| formula | case | theory | remark | result |
|---|---|---|---|---|
| the reaction Ir(C2H4)2(acac)* → Ir(C2H4)(acac)* + C2H4* on Ir(211) precovered with 2.2 B per nm² | 1.82 nm² cell, acac: acetylacetonate | harmonic transition-state theory on RPBE//rev-vdW-DF2 | DFT didn't follow the whole path; may be too fast, as any rise to the separated fragments isn't counted | base-10 logarithm of the reactive sticking coefficient at 300 °C -4.3 |
| the reaction HCOOH* → CHOH* + O* on Mo(321) precovered with 2.7 CH2CHCH2 per nm² | 1.11 nm² cell | harmonic transition-state theory on r²SCAN+rVV10//rev-vdW-DF2 | the same calculation in rev-vdW-DF2 missed its lab check on clean surfaces' barriers; any barrier to entering the layer is left out | log10 of the probability of reaction per impinging gas molecule at 300 °C, provided the layer does not block it 0.0 |
| CH₃CH(CH₃)OH* → CH₃CH(CH₃)O* + H* on Ru(0001) precovered with 1.3 dmpd nm⁻² | 1.59 nm² cell, dmpd: 2,4-dimethylpentadienyl | harmonic transition-state theory on RPBE//rev-vdW-DF2 | any barrier to entering the layer is left out; may be too fast, as any rise to the separated fragments isn't counted | log10 of the probability of reaction per impinging gas molecule at 300 °C, provided the layer does not block it -10.1 |
| N₂H₄* dissociation to 2 NH₂* on the Rh(211) surface covered with 9.4 NH per nm² | simulation cell of 1.07 nm² in the surface plane | harmonic transition-state theory on optB88-vdW//rev-vdW-DF2 | the same calculation in rev-vdW-DF2 missed its lab check on clean surfaces' barriers; the barrier may be too high, as the path starts above the reactants' lowest state; the layer rearranges into a higher form than its reference, and a lower one may exist; any barrier to entering the layer is left out | log10 of the probability of reaction per impinging gas molecule at 300 °C, provided the layer does not block it -4.8 |